compound; symmetry; system; method; work function [eV]
orthorhombic USeTe; Pnma, No. 62; (1 1 0) facet, 3.7 Å thick layer; DFT (LDA); 4.9
tetragonal Ru2CuO6; P42/mnm, No. 136; (1 0 0) facet, 6.7 Å thick layer; hybrid DFT (HSE06); 6.7
Mn2ZnO6; P-31m; (10-10) surface, 12.4 Å film; DFT (r2SCAN); 7.5
Sb4Te3; R-3m; (11-20) surface, 10.8 Å film; DFT (r2SCAN); 4.7
tetragonal Pt3CuAl2; P4/mmm, No. 123; (1 1 0) facet, 4.0 Å thick layer; DFT (PBEsol); 4.9
CsCl-type ScPt; -; (1 1 0) facet, 6.9 Å thick layer; r2SCAN+SOC; 3.8
hexagonal SrCu3Si2; P63/mmc, No. 194; (10-10) facet, 7.0 Å thick layer; DFT (PBEsol); 4.1
Sr3RhIn3Sn2; P-62m; (10-10) surface, 13.3 Å film; hybrid DFT (HSE06); 3.1